Simulation summary

Task: estimate the PET-MAD-S 1.6 (machine-learned potential) result for Cd substituting for Mg in CaMgLaAg (space group P4mm) (1 in 8).
Answer: substitution energy -0.5 eV